Simulation summary

[harmonic transition-state theory on optB88-vdW//rev-vdW-DF2] dissociation of adsorbed MoO2Br2 into adsorbed MoOBr2 and O on Br-precovered Mo(110) (3.6 Br atoms per nm²), surface cell area 1.12 nm² (remark: the same calculation in rev-vdW-DF2 missed its lab check on clean surfaces' barriers; the layer rearranges into a higher form than its reference, and a lower one may exist; may be too fast, as any rise to the separated fragments isn't counted): log10(reaction probability per collision from the gas) at 300 °C, site blocking by the layer ignored = 0.0
[harmonic transition-state theory on RPBE//rev-vdW-DF2] the reaction Ru(EtCp)2* → Ru(cyclo[C(CHCH3)CHCHCHCH])(EtCp)* + H* on Ru(0001) precovered with 5.0 O per nm², 1.59 nm² cell (remark: the barrier may be too high, as the path starts above the reactants' lowest state; any barrier to entering the layer is left out; may be too fast, as any rise to the separated fragments isn't counted): log10(reaction probability per collision from the gas) at 300 °C, site blocking by the layer ignored = -18.7